Calculated properties

Within PET-OMAD-S (machine-learned potential), CaPb₃ (space group Pm3̄m) (remark: doubtful: the cell and its end members may not have kept one structure) is found to have a ΔE_mix vs. Fm3̄m Ca and Fm3̄m Pb of -368.5 meV per atom.
Within PET-OMAD-S (machine-learned potential), Ca₃Pb (space group Pm3̄m) (remark: doubtful: the cell and its end members may not have kept one structure) is found to have a ΔE_mix vs. Fm3̄m Ca and Fm3̄m Pb of -417.0 meV per atom.